First-principles data

LaCoGa$_{2}$Bi [P4/mmm] by DFT-HSE06 -> bulk modulus 73 GPa
V$_{2}$RuPt [Pmmm], superlattice period 1 + 1 by DFT-PBEsol -> bulk modulus 267 GPa